DFT results

According to PBEsol, monoclinic titanium tantalum molybdenum carbide Ti2TaMoC4 (P2/m) has an average volume per atom of 10.2 Å³ per atom.

At the PBEsol level, MgRuPd2 (P4/mmm) shows an average volume per atom of 14.6 Å³ per atom.

According to r2SCAN, hexagonal Ti4ZnC2S (P-6m2) has an average volume per atom of 13.1 Å³ per atom.

According to MACE-MPA-0 (machine-learned potential), monoclinic NaO2Cl (C2/c) has an average volume per atom of 15.9 Å³ per atom.